Simulation summary

Formula & Functional & Remark & Result \\
\hline
cubic iridium (111)/trigonal silica (10$\bar{1}$0) interface & r²SCAN+rVV10 with HSE06 band edges & this method failed a lab check: a barrier's change between two metals on one substrate & n-SBH 4.31 eV; p-SBH 3.55 eV \\
rhenium (0001)/Ta-ended ditantalum nitride (10$\bar{1}$1) & r²SCAN+rVV10 & - & work of separation W$_{sep}$ 5.14 J m-2; work of adhesion (capped at twice the metal surface energy) 5.14 J m-2; contact angle 52.9 degrees; interface spacing 1.74 angstrom \\
hexagonal zirconium (0001)/tetragonal ditantalum boride (001) interface, lattice match 4 & r²SCAN+rVV10 & - & work of separation W$_{sep}$ 4.60 J m-2; shortest interfacial contact distance 2.51 angstrom; contact potential difference Φ(film) − Φ(substrate) -1.10 eV \\
cubic zinc telluride (110)/chalcopyrite copper indium telluride (110) & r²SCAN+rVV10 with HSE06 band edges & - & E$_v$(film) - E$_v$(substrate) -0.371 eV; E$_c$(film) - E$_c$(substrate) 0.832 eV \\